First-principles data

Formula  Symmetry  Functional  Result
rhombohedral Bi2ScGaO6  R3, No. 146  HSE06 hybrid DFT  theoretical direct gap Eg^dir 4.27 eV
trigonal Ca6PbSn2  P-3m1, No. 164  r2SCAN meta-GGA  volume per atom 36.0 Å³ per atom